First-principles data

| formula | case | functional | remark | initial-state shift in Ga 2p core-electron binding energy (ΔCEBE) from its perfect-crystal value, for a single atom 1.8 Å from the defect center [eV] | initial-state Ga 2p BE shift vs. pristine bulk (one atom at 3.2 Å from the defect center, lower-valued of 2 distinct environments there) [eV] | initial-state ΔEB(Ga 2p) w.r.t. perfect crystal (one atom at r = 3.2 Å from defect center, higher-valued of 2 site types at this r) [eV] | initial-state shift in Ga 2p core-electron binding energy (ΔCEBE) from its perfect-crystal value, for a single atom 3.3 Å from the defect center [eV] | initial-state shift in Sb 3d core-electron binding energy (ΔCEBE) from its perfect-crystal value, for a single atom 3.5 Å from the defect center [eV] | initial-state shift in Ga 2p core-electron binding energy (ΔCEBE) from its perfect-crystal value, for a single atom 3.8 Å from the defect center [eV] |
|---|---|---|---|---|---|---|---|---|---|
| zinc blende GaSb | vacant Sb site next to Si on the Sb site, q = 0 | r²SCAN | such values missed their lab check, which had only other elements; one k-point can split like atoms by about 0.3 eV | 0.31 | -0.29 | 0.36 | -0.20 | -0.02 | 0.57 |